{"formula": "Mg3N2", "sg": "R-3c", "case": "no spin", "xc": "DFT-r2SCAN", "ΔE_f [eV atom⁻¹]": -0.87, "lab value": "Mg3N2 (Ia-3): formation enthalpy -461.2 kJ/mol (298 K)"}
{"formula": "intermetallic LaNiGa", "sg": "P21/c", "xc": "DFT-r2SCAN", "ΔE_f [eV atom⁻¹]": -0.61}
{"formula": "tantalum niobium nitride TaNbN2", "sg": "Imm2", "xc": "DFT-r2SCAN", "ΔE_f [eV atom⁻¹]": -1.34}
{"formula": "beta-AgI", "sg": "P63mc", "xc": "r2SCAN+rVV10", "ΔE_f [eV atom⁻¹]": -0.25, "lab value": "formation enthalpy -14.91 kcal/mol (iodargyrite, 298 K)"}